First-principles data

* Sc3RhPt3 (R-3): r²SCAN cell length a 12.24 Å, cell length c 5.553 Å
* LiTiPtAl (P4/nmm): r²SCAN cell length a 4.561 Å, cell length c 5.781 Å, mass density 7.646 g cm⁻³, average distance from each atom to its closest neighbor 2.661 Å, average nearest-neighbor distance around Al (CN = 10) 2.738 Å
* Hf2ZrTiSi8 (C222), Al substituting for Si (next to 2 Hf, 5 Si, 2 Ti and 1 Zr), 12.5% Al: r²SCAN cell length a 8.578 Å, length of lattice vector b 8.902 Å, cell length c 5.013 Å, average nearest-neighbor distance at the 10-coordinate dopant site 2.786 Å, volumetric strain based on volume per atom 1.912 %
* Y23ScPd4Ni4 (Pm): r²SCAN cell length a 9.431 Å, length of lattice vector b 9.717 Å, cell length c 9.471 Å
* AgAlS2 (P3m1), Co substituting for Ag, 1 in 9: r²SCAN cell length a 3.513 Å, cell length c 6.796 Å, average nearest-neighbor distance at the 4-coordinate dopant site 2.462 Å, volumetric strain based on volume per atom -1.042 %
* Na2LiCoH6 (Fm-3m): HSE cell length a 7.001 Å, mass density 2.282 g cm⁻³, average distance from each atom to its closest neighbor 1.776 Å, minimum interatomic distance 1.548 Å
* 1T-PtSe2 (P-3m1): r2SCAN+D3(BJ) cell length a 3.729 Å, cell length c 5.238 Å [expt.: a = 3.732, c = 5.072 Å (CdI2 type)]
* La2Cu3GaGe4 (P-4m2): r²SCAN cell length a 4.253 Å, cell length c 10.28 Å
* Sc2Ni4GaGe3 (P-4m2), substitutional zinc impurity at the gallium site, substituted fraction x = 1/4: r²SCAN cell length a 3.862 Å, cell length c 9.860 Å, average nearest-neighbor distance at the 4-coordinate dopant site 2.378 Å, volumetric strain based on volume per atom -0.104 %
* ScZnGe (P63/mmc), substitutional arsenic impurity at the germanium site, substituted fraction x = 1/12: r²SCAN cell length a 4.096 Å, cell length c 14.63 Å, average nearest-neighbor distance at the 3-coordinate dopant site 2.479 Å, volumetric strain based on volume per atom 0.146 %
* melilite-type Ba2CuGe2O7, substitutional fluorine impurity at the oxygen site (next to 2 Ge), substituted fraction x = 1/28: r²SCAN cell length a 8.527 Å, cell length c 5.448 Å, average nearest-neighbor distance at the 2-coordinate dopant site 1.976 Å, volumetric strain based on volume per atom 0.836 %
* Ag2ZnGeTe4 (I-42m), substitutional bismuth impurity at the tellurium site, substituted fraction x = 1/16: r²SCAN cell length a 6.138 Å, cell length c 13.04 Å, average nearest-neighbor distance at the 4-coordinate dopant site 2.773 Å, volumetric strain based on volume per atom 0.204 %
* caesium hexachloroniobate(V) (R-3m), substitutional zirconium impurity at the niobium site, substituted fraction x = 1/4: r²SCAN cell length a 6.928 Å, cell length c 18.90 Å, average nearest-neighbor distance at the 6-coordinate dopant site 2.467 Å, volumetric strain based on volume per atom 0.319 %
* Sr2Au3Ga6 (P-62m): r²SCAN cell length a 7.873 Å, cell length c 4.374 Å, mass density 8.378 g cm⁻³, average distance from each atom to its closest neighbor 2.718 Å, minimum interatomic distance 2.566 Å
* Sr3Ga3Ge2NbO14 (P321), substitutional aluminum impurity at the gallium site, substituted fraction x = 1/6: HSE cell length a 8.396 Å, cell length c 5.105 Å, average nearest-neighbor distance at the 4-coordinate dopant site 1.777 Å, volumetric strain based on volume per atom -0.560 %
* Ta3B2 (P4/mbm): r²SCAN cell length a 6.183 Å, cell length c 3.287 Å, mass density 14.92 g cm⁻³, average distance from each atom to its closest neighbor 2.241 Å, minimum interatomic distance 1.896 Å [expt.: a = 6.184 Å (U3Si2 type), density = 15 g/cm³ (X-ray)]
* SrPt3Si2 (P6/mmm), substitutional antimony impurity at the silicon site, 16.7% Sb substitution: r²SCAN cell length a 5.825 Å, cell length c 3.780 Å, average nearest-neighbor distance at the 6-coordinate dopant site 2.743 Å, volumetric strain based on volume per atom 5.611 %
* SrYAuSe3 (P21/m): HSE cell length a 8.356 Å, length of lattice vector b 4.135 Å, cell length c 9.356 Å, mass density 6.471 g cm⁻³, average distance from each atom to its closest neighbor 2.796 Å, conventional unit-cell parameter β 104.3 °
* LuFe4B (P6/mmm), C substituting for B, 1 in 6: GGA-PBEsol cell length a 4.920 Å, cell length c 6.865 Å, average nearest-neighbor distance at the 6-coordinate dopant site 1.992 Å, volumetric strain based on volume per atom -0.448 %
* IrCo2Ni (I-4m2): r²SCAN cell length a 3.642 Å, cell length c 7.142 Å
* dilithium oxide (Pnma), substitutional chromium impurity at the lithium site (3-fold site), substituted fraction x = 1/32: HSE cell length a 5.139 Å, length of lattice vector b 3.123 Å, cell length c 5.829 Å, average nearest-neighbor distance at the 3-coordinate dopant site 2.177 Å, volumetric strain based on volume per atom 3.417 %
* ordered Sc0.75In0.25N (Pmmn): r²SCAN cell length a 3.217 Å, length of lattice vector b 4.538 Å, cell length c 12.81 Å
* In2Sb4Se4Te5, Ge substituting for Sb (site 3 of 4) in a sheet, 25% Ge: r²SCAN cell length a 4.086 Å, length of lattice vector b 21.97 Å, z_max − z_min of the atomic positions 7.140 Å, average nearest-neighbor distance at the 6-coordinate dopant site 2.936 Å, relative change in area per atom -1.490 %
* HfCuZn4 (Cmmm): r²SCAN cell length a 4.225 Å, length of lattice vector b 7.322 Å, cell length c 5.760 Å, mass density 9.386 g cm⁻³, average distance from each atom to its closest neighbor 2.571 Å, average nearest-neighbor distance around Cu (CN = 14) 2.804 Å